C14 TaFe2 by r2SCAN0 => spin moment at the Ta site 0.62 μB, spin moment at the Fe site 3.20 μB
hexagonal intermetallic TaMn2 (P63/mmc) by vdW-DF3-opt2 => spin moment at the Ta site 0.01 μB, spin moment at the Mn site 0.77 μB